compound, symmetry, case, method, remark, result
HgS₃Zn₂ (11-20), P3m1, t_film = 9.7 Å, DFT-HSE06, -, ionisation energy 6.42 eV
chalcopyrite CdSb₂Si, -, "substitutional gallium on the silicon site, 1 in every 8 substituted", SCAN+rVV10, doubtful: it includes the strain energy of another functional's geometry, substitution energy -0.38 eV